Simulation summary

At the PBE+U level, TiVWNbO8 (Pmmm, no. 47) shows a magnetic moment of 0.23 μB per atom.
According to DFT-PBEsol, Pt10TlInAsP (Pmm2, no. 25) has a density of states within about 0.4 eV of the Fermi level of 0.241 states/eV per atom and an energy of mixing from Pt10Tl2AsP and Pt10In2AsP in the Pmmm structure of -0.074 meV/atom.